Calculated properties

crystal	symmetry	case	method	remark	result	experiment
4H-SiC	-	Ni incorporated on the Si sublattice, Si_h site, net magnetic moment 1 μB when the charge is +1 and 2 μB when it is 0	r2SCAN	this method missed its lab check	charge-state transition level (+/0) referenced to the VBM 0.32 eV; charge-state transition level (+/0) under the CBM 2.29 eV	-
InAl$_{7}$N$_{8}$	#8	Si interstitial, alloy with ordered site occupancies	r²SCAN with HSE06 band edges	a lower state may be missing; the guest may have taken a host atom's site; not converged with the cell's size; an unsure finite-size correction; the host's gap may be too narrow	charge-state transition level (4+/2+) referenced to the VBM 2.68 eV; charge-state transition level (4+/2+) under the CBM 1.85 eV	-
an extra Ni atom in hydrogenated amorphous silicon nitride (SiN:H) with 20% H	-	mean over cells' lowest sites	r²SCAN+rVV10 on r²SCAN geometries	not checked against measurements; the glass is a bond-switching model; the guest binds to a flaw of the glass in some cells; charge or spin leaves the guest in some cells; inside a band	charge-state transition level (3+/2+) referenced to the VBM -0.64 eV	-
rutile TiO$_{2}$	-	Pd incorporated on the Ti sublattice	DD-RSH-CAM	less sure for a partly filled d or f shell; a charge may not be stable	charge-state transition level (0/-) referenced to the VBM 2.01 eV; charge-state transition level (0/-) under the CBM 2.06 eV; charge-state transition level (-/2-) referenced to the VBM 2.14 eV; charge-state transition level (-/2-) under the CBM 1.94 eV	-
substitutional defect (N$_{2}$)_Te in an unsupported 2H-MoTe$_{2}$ monolayer	-	-	r²SCAN+rVV10+SOC	such values missed their lab check	charge-state transition level (0/-) referenced to the VBM 0.84 eV; charge-state transition level (0/-) under the CBM 0.20 eV; (0/-1) transition level referenced to vacuum -4.11 eV	-
3R-MoS$_{2}$	#160	N incorporated on the S sublattice, at the 3a Wyckoff position with 3 Mo nearest neighbours, average distance 2.40 Å	DD-RSH-CAM	may be too deep; this method missed its lab check	charge-state transition level (0/-) referenced to the VBM 0.37 eV; charge-state transition level (0/-) under the CBM 1.01 eV	-
wurtzite AlN	P63mc	interstitial Pt	G0W0@r²SCAN + r²SCAN relaxation energies	a lower state may be missing; spin-orbit coupling matters here, and is left out; less sure for a partly filled d or f shell; an unsure finite-size correction; the host's gap may be too narrow; not converged with the cell's size; not checked against measurements	charge-state transition level (4+/3+) referenced to the VBM 0.54 eV; charge-state transition level (3+/+) referenced to the VBM 1.15 eV	-
wurtzite GaN	P63mc	Li on Ga's site next to a vacancy of N, net spin 1 μB at charge 0 and 0 μB at charge -1, in a metastable form at charge -1	HISS	one charge is never the lowest (negative U); this method missed its lab check	charge-state transition level (0/-) referenced to the VBM 1.70 eV; charge-state transition level (0/-) under the CBM 2.35 eV	-
O_Se substitutional impurity in free-standing monolayer SnSe with a puckered honeycomb lattice	-	-	HSE06	the defect holds the carrier little better than the perfect sheet does; one charge is never the lowest in HSE06 (negative U); such values missed their lab check	charge-state transition level (0/-) referenced to the VBM 1.66 eV; charge-state transition level (0/-) under the CBM -0.06 eV; (0/-1) transition level referenced to vacuum -3.12 eV	-
B-Ta$_{2}$O$_{5}$	#15	Pd interstitial	r²SCAN with HSE06 band edges	a lower state may be missing; less sure for a partly filled d or f shell; a charge may not be stable; the host's gap is unsure	charge-state transition level (2+/+) referenced to the VBM 2.67 eV; charge-state transition level (2+/+) under the CBM 2.08 eV; charge-state transition level (+/0) referenced to the VBM 2.84 eV; charge-state transition level (+/0) under the CBM 1.90 eV	-
tungsten occupying one selenium site in a single layer of 2H-WSe$_{2}$ in vacuum with both in-plane lattice constants expanded by 2%	-	-	rev-vdW-DF2	such values missed their lab check	charge-state transition level (2+/+) referenced to the VBM -0.42 eV; charge-state transition level (2+/+) under the CBM 1.78 eV; (+2/+1) transition level referenced to vacuum -5.82 eV; charge-state transition level (+/0) referenced to the VBM 0.34 eV; charge-state transition level (+/0) under the CBM 1.03 eV; (+1/0) transition level referenced to vacuum -5.06 eV	-
extra Cl atom on the surface of free-standing puckered monolayer GeS	-	-	r²SCAN+rVV10	such values missed their lab check	charge-state transition level (+/-) referenced to the VBM 0.76 eV; charge-state transition level (+/-) under the CBM 1.22 eV; (+1/-1) transition level referenced to vacuum -4.57 eV	-
W on the S sublattice in 2D Janus WSSe (2H, free-standing monolayer)	-	-	r²SCAN+rVV10	such values missed their lab check	charge-state transition level (2+/+) referenced to the VBM -0.61 eV; charge-state transition level (2+/+) under the CBM 2.46 eV; (+2/+1) transition level referenced to vacuum -6.27 eV; charge-state transition level (+/0) referenced to the VBM 0.62 eV; charge-state transition level (+/0) under the CBM 1.23 eV; (+1/0) transition level referenced to vacuum -5.05 eV	-
HfZrO$_{4}$	#65	B interstitial	HSE06	a lower state may be missing; an unsure finite-size correction; the carriers may be the host's own; a charge may not be stable; the host's gap may be too narrow; this method missed its lab check	charge-state transition level (3-/5-) referenced to the VBM 5.02 eV; charge-state transition level (3-/5-) under the CBM 0.30 eV	-
HfO2	Pca21	Cr on Hf's site	G0W0@r²SCAN + r²SCAN relaxation energies	less sure for a partly filled d or f shell; the host's gap may be too narrow; not converged with the cell's size; not checked against measurements	charge-state transition level (2+/+) referenced to the VBM 0.89 eV	-
beta-Si$_{3}$N$_{4}$	#176	Ag incorporated on the Si sublattice	G0W0@r²SCAN + r²SCAN relaxation energies	less sure for a partly filled d or f shell; an unsure finite-size correction; the host's gap may be too narrow; not converged with the cell's size; not checked against measurements	charge-state transition level (2-/3-) referenced to the VBM 3.56 eV	-
Si	-	N on a lattice site, minimum-energy configuration at every charge state	DD-r²SCAN	-	charge-state transition level (+/0) referenced to the VBM 0.34 eV; pressure derivative of the (+1/0) level position above the valence-band maximum 45 meV/GPa; rate of change with pressure of E$_{C}$ − E$_{T}$ for the (+1/0) level -62 meV/GPa	Si (Fd-3m): defect level below the conduction band = 0.19 eV (for N, donor, off-center substitutional)
substitutional O$_{2}$ on the Se site in freestanding single-layer 1T-HfSe$_{2}$	-	-	r²SCAN+rVV10+SOC	depends on the cell's size; the same atoms are lower as another defect; one charge is never the lowest in HSE06 (negative U); such values missed their lab check	charge-state transition level (0/-) referenced to the VBM 0.21 eV; charge-state transition level (0/-) under the CBM 0.58 eV; (0/-1) transition level referenced to vacuum -5.51 eV	-
ferroelectric LiNbO3	R3c	Ce on Li's site	r²SCAN with HSE06 band edges	less sure for a partly filled d or f shell; the host's gap is unsure; not checked against measurements	charge-state transition level (3+/2+) referenced to the VBM 3.17 eV; charge-state transition level (3+/2+) under the CBM 1.86 eV	-
one N atom replacing one O atom in amorphous In-Zn oxide (In:Zn atomic ratio 5:1)	-	O site, d(In–O) = 2.04, 2.11, 2.15 Å in the defect-free cell	HSE06	a learned potential made the glass; not checked against measurements, and a related check on crystals missed; one site in one model	charge-state transition level (+/-) referenced to the VBM 1.17 eV	-
substitutional nitrogen impurity (N_O) in low-density (5.53 g cm⁻³) amorphous InGaZnO$_{4}$	-	site: O, original coordination: 4 In (2.13, 2.16, 2.22, 2.34 Å)	r2SCAN	a learned potential made the glass; not checked against measurements, and a related check on crystals missed; one site in one model	charge-state transition level (+/-) referenced to the VBM 0.53 eV	-
S-site Se in free-standing 1T-ZrS$_{2}$ single layer	-	-	dielectric-dependent range-separated hybrid r²SCAN	the defect holds the carrier little better than the perfect sheet does; no stable state was found at the charge between them; a charge is only barely stable; such values missed their lab check	charge-state transition level (2+/0) referenced to the VBM 0.38 eV; charge-state transition level (2+/0) under the CBM 2.48 eV; (+2/0) transition level referenced to vacuum -7.13 eV	-
cubic BAs	-	W interstitial	HSE06	a lower state may be missing; spin-orbit coupling matters here, and is left out; less sure for a partly filled d or f shell; this method missed its lab check	charge-state transition level (+/0) referenced to the VBM 0.67 eV; charge-state transition level (+/0) under the CBM 1.16 eV	-
O at an interstitial site in amorphous In-Ga-Zn oxide (In:Ga:Zn = 3:1:1 at. ratio)	-	at a site where it rests at charge 0 as a peroxide ion, with O bonded to In at 2.16 Å, In at 2.26 Å, In at 2.42 Å, and O bonded to In at 2.23 Å, In at 2.30 Å, In at 2.35 Å	r2SCAN	a learned potential made the glass; not checked against measurements, and a related check on crystals missed; one site in one model	charge-state transition level (0/2-) referenced to the VBM 0.96 eV	-